sapphire (Al2O3), Pt at an interstitial site, spin magnetic moments of 0 and 1 μB in charge states 0 and -1, respectively, metastable in charge state 0 by HISS (remark: one charge is never the lowest (negative U); one vibration describes it poorly; such values missed their lab check) -> SHR in charge state 0, from the geometry of charge state -1 59, energy of the effective phonon mode at charge 0, 1D configuration coordinate for the 0/-1 transition 23 meV, energy of the effective phonon mode at charge -1, 1D configuration coordinate for the 0/-1 transition 26 meV, luminescence band width at 0 K for capture of a hole by the defect with charge -1 0.55 eV